{"formula": "gaseous P(vinyl)2", "case": "name: divinylphosphorus", "xc": "G0W0@ωB97X-D3(BJ)//ωB97X-D3(BJ)", "remark": "not checked against measurements", "ionisation energy of occupied level 1, counted from the highest, degenerate levels grouped [eV]": 7.6, "ionisation energy of occupied level 2, counted from the highest, degenerate levels grouped [eV]": 9.9, "ionisation energy of occupied level 3, counted from the highest, degenerate levels grouped [eV]": 10.1, "ionisation energy of occupied level 4, counted from the highest, degenerate levels grouped [eV]": 10.2, "ionisation energy of occupied level 5, counted from the highest, degenerate levels grouped [eV]": 10.7, "ionisation energy of occupied level 6, counted from the highest, degenerate levels grouped [eV]": 11.2}
{"formula": "gaseous PtO", "case": "name: platinum monoxide", "xc": "G0W0@ωB97X-D3(BJ)//ωB97X-D3(BJ)", "remark": "not checked against measurements", "ionisation energy of occupied level 1, counted from the highest, degenerate levels grouped [eV]": 9.4, "ionisation energy of occupied level 2, counted from the highest, degenerate levels grouped [eV]": 9.8, "ionisation energy of occupied level 3, counted from the highest, degenerate levels grouped [eV]": 10.3, "ionisation energy of occupied level 4, counted from the highest, degenerate levels grouped [eV]": 10.6, "ionisation energy of occupied level 5, counted from the highest, degenerate levels grouped [eV]": 11.0, "ionisation energy of occupied level 6, counted from the highest, degenerate levels grouped [eV]": 12.7}